| Formula | Space group | Case | Method | Remark | Result |
|---|---|---|---|---|---|
| diamond cubic Si | Fd-3m | interstitial N, net spin 1 μB at charge 0 and 0 μB at charge -1, in a metastable form at charge 0 | DFT-r2SCAN | such values missed their lab check | reorganization energy in charge state 0, from the optimized geometry of charge state -1 0.09 eV; Huang–Rhys factor in charge state 0, starting from the geometry of charge state -1 4.4; ħω_eff, charge state q = 0, along the 0/-1 configuration coordinate 21 meV; reorganization energy in charge state -1, from the optimized geometry of charge state 0 0.11 eV; Huang–Rhys factor in charge state -1, starting from the geometry of charge state 0 6.0; ħω_eff, charge state q = -1, along the 0/-1 configuration coordinate 18 meV |
| monoclinic ZnGaInO4 | P2/m | Li_Zn-V_O associate, with its cations ordered, on the O site with 3 In + 1 Zn neighbours at a mean 2.12 Å, net spin 0 μB at charge +1 and 1 μB at charge 0, in a metastable form at charge +1 | DFT-r2SCAN | one charge is never the lowest (negative U); one charge would lose its carrier to a band; such values missed their lab check | reorganization energy in charge state +1, from the optimized geometry of charge state 0 0.89 eV; Huang–Rhys factor in charge state +1, starting from the geometry of charge state 0 36; ħω_eff, charge state q = +1, along the +1/0 configuration coordinate 20 meV; ħω_eff, charge state q = 0, along the +1/0 configuration coordinate 18 meV; emission linewidth at 0 K for hole capture by the 0 charge state 0.42 eV |
| monoclinic HfO2 | P21/c | Fe_Hf, net spin 4 μB at charge 0 and 5 μB at charge -1 | DD-r²SCAN | the spin is unsure; from an extrapolated curve; such values missed their lab check | reorganization energy in charge state 0, from the optimized geometry of charge state -1 0.86 eV; Huang–Rhys factor in charge state 0, starting from the geometry of charge state -1 23 |
| beta-Si3N4 | - | O_i, net spin 1 μB at charge +1 and 0 μB at charge 0, in a metastable form at charge 0 | DFT-r2SCAN | from an extrapolated curve; such values missed their lab check | reorganization energy in charge state +1, from the optimized geometry of charge state 0 0.76 eV; Huang–Rhys factor in charge state +1, starting from the geometry of charge state 0 11 |
| alpha-quartz SiO2 | P3221 | Mg_Si-Sn_Si associate, net spin 2 μB at charge +2 and 1 μB at charge +1, in a metastable form at charge +1 | HISS | it has rearranged away from the named sites; the same atoms are lower as another defect; such values missed their lab check | reorganization energy in charge state +2, from the optimized geometry of charge state +1 1.59 eV; Huang–Rhys factor in charge state +2, starting from the geometry of charge state +1 39; ħω_eff, charge state q = +2, along the +2/+1 configuration coordinate 35 meV; reorganization energy in charge state +1, from the optimized geometry of charge state +2 1.70 eV; Huang–Rhys factor in charge state +1, starting from the geometry of charge state +2 35; ħω_eff, charge state q = +1, along the +2/+1 configuration coordinate 42 meV |
| wurtzite AlN | P63mc | H_i, net spin 0 μB at charge +1 and 1 μB at charge 0, in a metastable form at charge 0 | DFT-HSE06 | one charge is never the lowest (negative U); from an extrapolated curve; such values missed their lab check | reorganization energy in charge state 0, from the optimized geometry of charge state +1 1.37 eV; Huang–Rhys factor in charge state 0, starting from the geometry of charge state +1 32 |
| zincblende InP | - | Ir_In, net spin 0 μB at charge +2 and 1 μB at charge +1 | DFT-HSE06 | such values missed their lab check | reorganization energy in charge state +2, from the optimized geometry of charge state +1 0.18 eV; Huang–Rhys factor in charge state +2, starting from the geometry of charge state +1 11; ħω_eff, charge state q = +2, along the +2/+1 configuration coordinate 14 meV; reorganization energy in charge state +1, from the optimized geometry of charge state +2 0.19 eV; Huang–Rhys factor in charge state +1, starting from the geometry of charge state +2 11; ħω_eff, charge state q = +1, along the +2/+1 configuration coordinate 15 meV |
| wurtzite GaN | P63mc | Ir_i, net spin 1 μB at charge 0 and 0 μB at charge -1 | DFT-HSE06 | such values missed their lab check | reorganization energy in charge state 0, from the optimized geometry of charge state -1 0.59 eV; Huang–Rhys factor in charge state 0, starting from the geometry of charge state -1 11; ħω_eff, charge state q = 0, along the 0/-1 configuration coordinate 49 meV; reorganization energy in charge state -1, from the optimized geometry of charge state 0 0.58 eV; Huang–Rhys factor in charge state -1, starting from the geometry of charge state 0 11; ħω_eff, charge state q = -1, along the 0/-1 configuration coordinate 47 meV |
| sinoite (Si2N2O) | - | Sn_Si, net spin 0 μB at charge 0 and 1 μB at charge -1 | HISS | one charge is never the lowest (negative U); such values missed their lab check | reorganization energy in charge state 0, from the optimized geometry of charge state -1 1.97 eV; reorganization energy in charge state -1, from the optimized geometry of charge state 0 1.75 eV |
| bixbyite In2O3 | Ia-3 | Mo on In's site, on the In site with 6 O neighbours at a mean 2.19 Å, net spin 0 μB at charge +3 and 1 μB at charge +2 | DD-r²SCAN | such values missed their lab check | reorganization energy in charge state +3, from the optimized geometry of charge state +2 0.92 eV; Huang–Rhys factor in charge state +3, starting from the geometry of charge state +2 19; ħω_eff, charge state q = +3, along the +3/+2 configuration coordinate 43 meV; reorganization energy in charge state +2, from the optimized geometry of charge state +3 0.96 eV; Huang–Rhys factor in charge state +2, starting from the geometry of charge state +3 21; ħω_eff, charge state q = +2, along the +3/+2 configuration coordinate 42 meV |
| 4H-SiC | P63mc | As_Si-V_C associate, on the hexagonal site of C and the hexagonal site of Si, net spin 1 μB at charge +2 and 0 μB at charge +1 | DFT-r2SCAN | such values missed their lab check | reorganization energy in charge state +2, from the optimized geometry of charge state +1 0.42 eV; Huang–Rhys factor in charge state +2, starting from the geometry of charge state +1 9.3; ħω_eff, charge state q = +2, along the +2/+1 configuration coordinate 38 meV; reorganization energy in charge state +1, from the optimized geometry of charge state +2 0.41 eV; Huang–Rhys factor in charge state +1, starting from the geometry of charge state +2 8.8; ħω_eff, charge state q = +1, along the +2/+1 configuration coordinate 39 meV |
| cubic C | Fd-3m | Mo_C, net spin 1 μB at charge +1 and 2 μB at charge 0 | HISS | such values missed their lab check | reorganization energy in charge state +1, from the optimized geometry of charge state 0 0.07 eV; Huang–Rhys factor in charge state +1, starting from the geometry of charge state 0 1.1; ħω_eff, charge state q = +1, along the +1/0 configuration coordinate 66 meV; reorganization energy in charge state 0, from the optimized geometry of charge state +1 0.10 eV; Huang–Rhys factor in charge state 0, starting from the geometry of charge state +1 1.3; ħω_eff, charge state q = 0, along the +1/0 configuration coordinate 80 meV |
| α-Al2O3 | R-3c | Pd_Al, net spin 1 μB at charge 0 and 2 μB at charge -1 | DFT-HSE06 | such values missed their lab check | reorganization energy in charge state 0, from the optimized geometry of charge state -1 1.36 eV; Huang–Rhys factor in charge state 0, starting from the geometry of charge state -1 20; ħω_eff, charge state q = 0, along the 0/-1 configuration coordinate 58 meV; reorganization energy in charge state -1, from the optimized geometry of charge state 0 1.49 eV; Huang–Rhys factor in charge state -1, starting from the geometry of charge state 0 23; ħω_eff, charge state q = -1, along the 0/-1 configuration coordinate 56 meV |
| HfZrO4 | Pc | vacancy of Zr, net spin 0 μB at charge -2 and 1 μB at charge -3, in a metastable form at charge -3 | DFT-r2SCAN | one charge is never the lowest (negative U); from an extrapolated curve; such values missed their lab check | reorganization energy in charge state -2, from the optimized geometry of charge state -3 1.72 eV; reorganization energy in charge state -3, from the optimized geometry of charge state -2 4.05 eV |
| tetragonal HfSiO4 | I41/amd | V_Si, net spin 3 μB at charge +1 and 2 μB at charge 0 | DD-r²SCAN | the same atoms are lower as another defect; the spin is unsure; such values missed their lab check | reorganization energy in charge state +1, from the optimized geometry of charge state 0 1.68 eV; Huang–Rhys factor in charge state +1, starting from the geometry of charge state 0 51; ħω_eff, charge state q = +1, along the +1/0 configuration coordinate 29 meV; reorganization energy in charge state 0, from the optimized geometry of charge state +1 1.54 eV; Huang–Rhys factor in charge state 0, starting from the geometry of charge state +1 40; ħω_eff, charge state q = 0, along the +1/0 configuration coordinate 34 meV |